ZnSiO3 in C2/m, (100) surface, 5.9 Å film
functional: DFT-PBE
computed VBM–CBM gap: 3.03 eV

AlGa3N4 in Cm, (010) surface, 7.9 Å film
functional: HSEsol
computed VBM–CBM gap: 3.21 eV
experiment: Al0.25Ga0.75N (alloy): optical gap = 4.2 eV (film, nanostructure, 10 K, approximate absorption edge, waveguide layer in GaN quantum dot heterostructure, photoluminescence excitation)